First-principles data

| crystal | space group | functional | remark | result |
|---|---|---|---|---|
| sodium strontium fluoride Na2SrF4 | I41/amd, No. 141 | r²SCAN | - | r2SCAN gap without SOC 7.04 eV |
| cesium rubidium vanadium selenide CsRbVSe3 | C2/m, No. 12 | HSE06 | - | size of the largest magnetic moment inside any vanadium atomic sphere 0.80 μ_B |
| calcium platinum boride CaPt3B | P4mm, No. 99 | r²SCAN | metallic, and in good metals electrons carry most of the heat | electronic thermal conductivity κ_e at room temperature estimated using the Wiedemann-Franz law 39 W/(m K); Pugh ratio (K/G) 4.06; longitudinal elastic wave velocity (v_l) 4.11 km/s; transverse elastic wave velocity v_t 1.77 km/s; mean sound speed 2.00 km/s; T_Debye 238 K; lower limit of lattice thermal conductivity 0.68 W/(m K) |
| molybdenum manganese silicide Mo5Mn5Si6 | Amm2, No. 38 | r²SCAN | - | Mo 4d electron count per atom (filled states) 5.5; band center ε_4d − E_F of occupied Mo states -2.64 eV; Mn 3d electron count per atom (filled states) 5.9; band center ε_3d − E_F of occupied Mn states -2.56 eV; Si 3p electron count per atom (filled states) 2.9; band center ε_3p − E_F of occupied Si states -4.31 eV |
| sodium scandium chloride NaScCl4 | C2/c, No. 15 | r2SCAN+rVV10 | - | effective mass m_n* for electrons 6° away from the c axis 2.2 m₀; electron effective mass along the b axis 6.3 m₀; effective mass of electrons at an angle of 6° to the normal of the (100) plane 7.5 m₀ |
| barium sulfide Ba4S3 | R-3m, No. 166 | r2SCAN+rVV10 | - | normalized volume derivative of the magnetic moment, (V/M)(dM/dV) -0.01; hydrostatic bulk modulus 30.4 GPa |
| Pd1 Se1 Te1 | P21/m, No. 11 | HSE06 | - | theoretical E_g (with SOC) 0.00 eV |
| RaNbO3 | Pm-3m | r²SCAN | - | imaginary dielectric function ε_2 (interband only) at 3 eV 0.11; imaginary dielectric function ε_2 (interband only) at 5 eV 3.6 |